DFT results

Q: What does r2SCAN ΔSCF on r2SCAN+rVV10 geometries give for a surface Hf atom (bonded to 6 O; 0.8 Å below the adsorbate-free surface's top heavy atom) beside intact adsorbed AlMe2Cl on clean monoclinic HfO2(001) slab (surface coverage 0.95 nm⁻²) (remark: its lab check passed, but had no case like this; the surface is metastable, as it has a lower form; its calibration, in a metal, may not carry over; a bond of the surface opens; less sure for a transition metal in a compound)?
A: The Hf 4f7/2 core-level binding energy (CLBE, from the surface's pre-adsorption vacuum level, aligned to one measured peak) is 22.12 eV.